When the gas-phase reaction Hf(N(CH3)2)3Cp + SiH3OH → Hf(N(CH3)2)2(OSiH3)Cp + HN(CH3)2 (second reactant: a molecular model of a lone silanol, in its smallest model; surface modeled: silica) is calculated with PBE0-D3(BJ)//ωB97X-D3(BJ) (remark: not checked against measurements), the 298 K activation enthalpy for the singlet channel measured from the separated-reactant asymptote is -28.5 kJ/mol.

When Ru_5 on clean tetragonal W$_2$N(001) (β-Mo$_2$N structure) is calculated with PBEsol (remark: the surface is metastable, as it has a lower form; the same calculation in r2SCAN+rVV10 missed its lab check; reactions weren't searched for, so a lower one may exist), the energy of the surface-bond-breaking configuration relative to the lowest-energy intact configuration is -2.56 eV.

We ran r2SCAN on HSE06 geometries on a nitrogen-on-oxygen substitution neighboring an oxygen-site vacancy ($\mathrm{N_{O}}$–$\mathrm{V_{O}}$) in monoclinic zirconia (charge 0, spin 1/2, on the O site with 4 Zr at a mean 2.21 Å and the O site with 3 Zr at a mean 2.09 Å, about C1 symmetry, nucleus: Zr with 6 O at 2.04 to 2.27 Å, with the most spin) (remark: not checked against measurements) and found that its C$_Q$(⁹¹Zr) is -53.4 MHz.

We ran r²SCAN on a zirconium-on-hafnium substitution neighboring an oxygen-site vacancy ($\mathrm{Zr_{Hf}}$–$\mathrm{V_{O}}$) in baddeleyite-type hafnium oxide (oxygen site having 3 hafnium neighbours, mean distance 2.08 Å, excess of spin-up over spin-down worth 1 μB at charge +1 and 0 μB at charge 0, charge 0 relaxed to a metastable form) (remark: the host also self-traps holes; such values missed their lab check) and found that its emission FWHM at 0 K for hole capture in charge state 0 is 0.48 eV.